Calculations on the (110) face of fluorite-type Al2Cu (thickness t = 6.1 Å) with MACE-MPA-0 (machine-learned potential) yield a surface energy per unit area of 1.13 J/m². Calculations on the (100) face of Fe2CoNi in #139 (thickness t = 5.5 Å) with MEAM (force field) yield a surface energy per unit area of 2.17 J/m². Calculations on the (100) surface of HfSiO4 in Pmn21 (4.5 Å film) with MACE-MPA-0+D3(BJ) (machine-learned potential) yield a surface energy per unit area of 1.72 J/m². Calculations on the (10-10) face of delafossite InCuO2 in #166 (thickness t = 5.8 Å) with r2SCAN meta-GGA (remark: doubtful: it includes the strain energy of another functional's geometry) yield a surface energy per unit area of 1.47 J/m². Calculations on the (11-20) face of GeSiCSn in #160 (thickness t = 5.6 Å) with DFT (PBE) yield a surface energy per unit area of 1.10 J/m². Calculations on the (100) surface of Pt2GeSi in Pmn21 (9.1 Å film) with PET-OMat-S (machine-learned potential) yield a surface energy per unit area of 1.18 J/m². Experimentally, Cr (bcc, Im-3m) has a mean surface energy of 2.2 J/m². With MACE-MPA-0 (machine-learned potential), we obtain for the (110) face of Cr in #229 (thickness t = 8.0 Å) a surface energy per unit area of 3.07 J/m². Calculations on the (11-20) face of InGa2SbAs2 in #156 (thickness t = 6.4 Å) with DFT (PBE) yield a surface energy per unit area of 0.48 J/m².